DFT results

crystal; method; remark; rate per path of hopping on the terrace (25 °C) [s⁻¹]; rate per path of hopping on the terrace (100 °C) [s⁻¹]; rate per path of hopping on the terrace (250 °C) [s⁻¹]; rate per path of hopping on the terrace (400 °C) [s⁻¹]
a single Rh adatom at an A step (with a square microfacet) of Re(0001); transition-state theory on r2SCAN+rVV10; this method missed its lab check on barriers; 1500; 110000; 1.5e+07; 2.4e+08
one Nb adatom at the A step of Ir(111), the step with a square microfacet; transition-state theory on RPBE with r2SCAN+rVV10's prefactor; the same calculation in r2SCAN+rVV10 missed its lab check on barriers; 18000; 810000; 6.3e+07; 7e+08